DFT results

Q: What does PBE give for a (100) slab of NiHfSi2 (Pmn2_1) (5.8-Å-thick slab)?
A: The work function Φ is 4.25 eV.

Q: What does PET-OMat-S (machine-learned potential) give for Al3GaIn2Sb2As4 (Cm)?
A: The average volume per atom is 27.6 Å^3/atom.

Q: What does PBE give for a neutral vacant Cd site (Va_Cd) in Zn2CdMgS4 (P3m1) (32-atom supercell) (remark: doubtful)?
A: The net spin magnetic moment per cell is 0.404 μ_B and the largest atomic spin magnetic moment is 0.084 μ_B.

Task: estimate the LDA result for a neutral Se-on-S antisite (Se_S) in Al2SeS (Pmn2_1) (32-atom supercell).
Answer: calculated largest energy gap near the Fermi level 1.648 eV and calculated E_gap (HOMO-LUMO) 1.648 eV

Q: What does vdW-DF2 give for a (110) slab of body-centered cubic K (3.7-Å-thick slab)?
A: The N(E) within ~0.2 eV of E_F is 0.656 states/eV per atom.

Q: What does HSE06 give for Ga substituting for Al (site 1 of 4) in Al4Se3S (R3m) (1 in 16)?
A: The calculated largest energy gap near the Fermi level is 1.846 eV and the calculated E_gap (HOMO-LUMO) is 1.846 eV.

Q: What does LDA give for the (010) surface of CdZnO2 (Pmc21) (18.2 Å film)?
A: The electron affinity χ is 5.57 eV.

Task: estimate the PBEsol result for CaHgSb (P-62m).
Answer: N(E) within ~0.2 eV of E_F 0.346 states/eV per atom

Task: estimate the PET-OMat-S (machine-learned potential) result for a Pb-for-Al substitution (Pb_Al) (next to 6 Al, 1 Cu and 4 Pt) in Al3CuPt (P-3m1) (1-in-18 replacement).
Answer: substitution energy E_sub 2.48 eV

Task: estimate the PET-MAD-S 1.6 (machine-learned potential) result for a (010) slab of SnSi2CGe2 (Cm) (7.4-Å-thick slab).
Answer: surface energy 0.88 J/m2

Task: estimate the PBE result for the (0001) surface of 4H-Ge (P63/mmc) (6.7 Å film, hydrogen-capped).
Answer: IP 4.67 eV

Task: estimate the GFN1-xTB (tight binding) result for SiGe (P3m1).
Answer: calculated largest energy gap near the Fermi level 0.446 eV and calculated E_gap (HOMO-LUMO) 0.446 eV
In the lab, Si0.5Ge0.5 (alloy, amorphous) shows an optical gap of 1.43 eV (film, hydrogenated a-Si,Ge:H, about 50 at.% Ge, magnetron sputtered, Tauc plot).